* amorphous SiO2 of ordinary density, built by bond switching, one NH3 molecule, at one cell's bottleneck, in a ring of 7 Si and 7 O atoms, centred 2.23 Å from the nearest atom of the undisturbed glass, closest contact H to O 1.87 Å, at the transition state: r2SCAN+rVV10 (remark: the glass is a bond-switching model; a lower path may be missing) harmonic vibrational frequency of the guest's highest mode with the glass atoms frozen 3650 cm⁻¹, 2nd largest harmonic wavenumber of the guest species with the host immobilized 3600 cm⁻¹, guest harm. vib. freq. (3rd highest, glass fixed) 3490 cm⁻¹, 4th highest harmonic vibrational wavenumber of the guest in the rigid glass 1640 cm⁻¹, 5th highest harmonic vibrational wavenumber of the guest in the rigid glass 1640 cm⁻¹, 6th highest harmonic vibrational wavenumber of the guest in the rigid glass 1160 cm⁻¹